DFT results

Calculations on the lithium iron oxide Li2FeO2 [#12] (ion: Li, by: vacancy, directions: 1) with a learned potential (on structures that it relaxed and DFT didn't) yield an Em(V_Li) along the lowest-barrier path (MLIP) of 0.26 eV.